At the ωB97M-V/SMD//B3LYP-D4 with no outer waters level, the aqueous equilibrium [TaF2(OH)3(H2O)] + HF ⇌ [TaF3(OH)2(H2O)] + H2O (remark: not checked against measurements, and ωB97M-V/SMD's mean absolute error on binding constants is 8.1 log units) shows a log10 of the equilibrium constant at 25 °C of 6.0 and a standard Gibbs energy of reaction at 25 °C of -34.4 kJ/mol.

At the ωB97M-V/SMD//B3LYP-D4 with 12 explicit outer waters plus a DLPNO-CCSD(T) correction found without them level, the reaction [Sb(OH)₃] + H₄SiO₄ ⇌ [Sb(H₃SiO₄)(OH)₂(H₂O)] in aqueous solution (ligand, in any protonation state: silicate) (remark: not checked against measurements, and ωB97M-V/SMD's mean absolute error on binding constants is 1.8 log units) shows a log10 of the equilibrium constant at 25 °C of -1.5.

According to PBE0-D3(BJ)/SMD//B3LYP-D4 with 12 explicit outer waters, the reaction [TaF₄(OH)(H₂O)] + HF ⇌ [TaF₅(H₂O)₂] in aqueous solution (remark: not checked against measurements, and ωB97M-V/SMD's mean absolute error on binding constants is 1.8 log units) has a log10 of the equilibrium constant at 25 °C of -2.5.

According to ωB97M-V/SMD//B3LYP-D4 with no outer waters, [VO₂(OH)₂]⁻ + C₂H₅NO₂ = [VO₂(C₂H₄NO₂)(OH)]⁻ + H₂O (aqueous) (ligand, in any protonation state: glycinate) (remark: not checked against measurements, and ωB97M-V/SMD's mean absolute error on binding constants is 8.1 log units) has a log10 of the equilibrium constant at 25 °C of 0.7 and a standard Gibbs energy of reaction at 25 °C of -3.8 kJ/mol.

According to DLPNO-CCSD(T)/CBS//B3LYP-D4 plus ωB97M-V/SMD solvation with no outer waters, the aqueous-phase ligand substitution step [HfF(OH)₅]²⁻ + HF ⇄ [HfF₂(OH)₄]²⁻ + H₂O (remark: not checked against measurements, and ωB97M-V/SMD's mean absolute error on binding constants is 8.1 log units) has a log10 of the equilibrium constant at 25 °C of 13.2.